DFT results

Formula & Symmetry & Theory & Remark & top zone-centre optical mode [1/cm] \\
\hline
MgNi2In4 & R-3m & DFT (PBEsol) & without LO-TO splitting & 264 \\
VRuGa & I4mm & DFT (PBEsol) & without LO-TO splitting & 333 \\
SrMgAu5 & I-4m2 & DFT (PBEsol) & without LO-TO splitting & 284 \\
CrMoCN & P3m1, no. 156 & DFT (PBEsol) & without LO-TO splitting & 714 \\
SrV2O6 (strontium metavanadate) & C2/m, no. 12 & DFT (PBEsol) & without LO-TO splitting & 906 \\
Ca2PdAl3 & P63/mmc & DFT (PBEsol) & without LO-TO splitting & 361 \\
AuCrTe2 & R-3m, no. 166 & DFT (PBEsol) & without LO-TO splitting & 254 \\
Pt3B2 & R-3c & PET-OMAD-S (machine-learned potential) & without LO-TO splitting & 579 \\
ScNbRuRh & F-43m & DFT (PBEsol) & without LO-TO splitting & 260 \\
TaPt & P4/nmm & MACE-MPA-0 (machine-learned potential) & without LO-TO splitting & 143 \\
PtPdSi2 & P21/m & PET-MAD-S 1.6 (machine-learned potential) & without LO-TO splitting & 381 \\
Nb2Pt & I4/mcm, no. 140 & MACE-MPA-0 (machine-learned potential) & without LO-TO splitting & 196 \\
SrMg2InGe & I4mm & PET-OMat-S (machine-learned potential) & without LO-TO splitting & 239 \\
La3Al3Si & Imm2, no. 44 & DFT (PBEsol) & without LO-TO splitting & 389 \\
Ir3Rh5 & P4/mmm & MACE-MPA-0 (machine-learned potential) & without LO-TO splitting & 210 \\
PtGaAl4 & I4_1/amd, no. 141 & DFT (PBEsol) & without LO-TO splitting & 371 \\